DFT results

- Mo (No. 229), free-standing (110) nanofilm (thickness 1.12 nm), 5 atomic layers, with 7.1 H atoms/nm² adsorbed in an ordered layer on the top face: r²SCAN H height above the topmost atom of the film 1.05 Å, shortest H(ads)–Mo interatomic distance 1.95 Å
- Al1 Ru1 (No. 221), free-standing (100) nanofilm (thickness 0.75 nm), 5 atomic layers, both faces Al-terminated, with 5.6 H atoms/nm² adsorbed in an ordered layer on the top face: r²SCAN H height above the topmost atom of the film 1.60 Å, shortest H(ads)–Al interatomic distance 1.60 Å
- Cu (No. 225), free-standing (110) nanofilm (thickness 0.76 nm), 6 atomic layers, with 5.5 H atoms/nm² adsorbed in an ordered layer on the top face: r²SCAN H height above the topmost atom of the film 1.08 Å, shortest H(ads)–Cu interatomic distance 1.63 Å
- CoSi2 (Fm-3m), free-standing 1.24 nm thick (100) film, 9 atomic layers, both faces Si-terminated, with 7.1 H atoms/nm² adsorbed in an ordered layer on the top face: r²SCAN H height above the topmost atom of the film 1.43 Å, shortest H(ads)–Si interatomic distance 1.49 Å
- Al3Sc (Pm-3m), free-standing 0.71 nm thick (111) film, 3 atomic layers, with 3.5 H atoms/nm² adsorbed in an ordered layer on the top face: r²SCAN H height above the topmost atom of the film 0.90 Å, shortest H(ads)–Al interatomic distance 1.88 Å, shortest H(ads)–Sc interatomic distance 2.03 Å
- Al2 Cu1 (No. 140), free-standing (101) nanofilm (thickness 0.75 nm), 12 atomic layers, both faces Al-terminated and cut 0.34 Å above the next Cu layer, with 4.3 H atoms/nm² adsorbed in an ordered layer on the top face: r²SCAN H height above the topmost atom of the film 1.09 Å, shortest H(ads)–Cu interatomic distance 1.68 Å, shortest H(ads)–Al interatomic distance 1.72 Å